Compound & Case & Theory & Remark & Electric quadrupole coupling constant C_Q of the O-17 nucleus [MHz] & EFG tensor asymmetry \\
\hline
amorphous Ga2O3 & O atom (bonded to 3 Ga; 2.88 Å from the defect) at an O vacancy holding two H (charge +2; as one H on metal and a hydroxyl; the missing O was bonded to 3 Ga; nearest metals Ga at 1.7 Å, Ga at 2.1 Å, Ga at 2.9 Å, Ga at 3.3 Å and Ga at 3.4 Å) & r2SCAN & such values missed their lab check; a learned potential made the glass & 5.60 & 0.25 \\